First-principles data

At the r2SCAN on r2SCAN+rVV10 geometries level, a surface Co atom (bonded to 9 Co, and to Cl of the adsorbate; 0.1 Å above the adsorbate-free surface's top heavy atom; one of 3 alike) beside reacted SiHCl3 (split into Cl2Si (on Co), H (on Co) and Cl (on Co)) on bare Co(0001) (coverage 1.19 per nm²) (remark: other products may be lower) shows a Bader effective charge of cobalt in the ground state of 0.15 e, a final-state partial charge on Co from Bader analysis, including the charge of the core hole of 0.02 e, a local spin magnetic moment on Co in the ground state of 1.89 Bohr magnetons and a spin magnetic moment localised on the cobalt site with the core-level vacancy present of 0.53 Bohr magnetons.